We ran spin-polarised G₀W₀@HSE06 (with PBEsol+U's spin-orbit coupling added) on Fe2MgO3 (C2/c) (start: HSE06) and found that its G0W0(HSE06) quasiparticle gap including SOC is 2.94 eV, its splitting between majority- and minority-spin CBMs (HSE06-based G0W0, SOC included) is 0.00 eV and its offset of the lowest unoccupied d level above the conduction band edge from HSE06-based G₀W₀ including spin-orbit coupling is 0.75 eV. When wolframite-type WMnO4 (start: HSE06) is calculated with spin-polarised G₀W₀@HSE06 (with r2SCAN+U's spin-orbit coupling added), the G0W0(HSE06) quasiparticle gap including SOC is 3.94 eV, the splitting between majority- and minority-spin CBMs (HSE06-based G0W0, SOC included) is 0.00 eV and the offset of the lowest unoccupied d level above the conduction band edge from HSE06-based G₀W₀ including spin-orbit coupling is 0.00 eV.